Calculated properties

Formula	System	Method	Remark	Si 2p3/2 core-level binding energy (CLBE, from the surface's pre-adsorption vacuum level, aligned to one measured peak) [eV]	Si 2p3/2 binding energy shift relative to the substrate peak [eV]	Si 2p3/2 CLS in the initial-state approximation, relative to the substrate peak [eV]	Final-state relaxation term in BE(Si 2p3/2) − BE(substrate Si 2p3/2) [eV]
Si(100)-(2×1) with one NH₂ and one H coadsorbed on each dimer in a non-alternating arrangement along the row	surface Si atom (bonded to H and 2 Si, and to C of the adsorbate; 1.6 Å below the adsorbate-free surface's top heavy atom) beside reacted acetic acid (inserted into a surface Si-Si bond), coverage 0.85 per nm²	r2SCAN ΔSCF on r2SCAN+rVV10 geometries	other products may be lower	103.79	0.54	0.09	0.45